At the DFT (PBE) level, ordered Ti0.5Zr0.5N (space group C2/m) shows a volume of 11.0 Å³/atom.

At the PET-MAD-S 1.6 (machine-learned potential) level, Ag2Li4BiSb (space group P4/mmm) (1/1 superlattice) (remark: doubtful: the cells may differ in a second way, such as a distortion that only some of them made, so their differences needn't come from the stated change) shows a volume of 18.4 Å³/atom.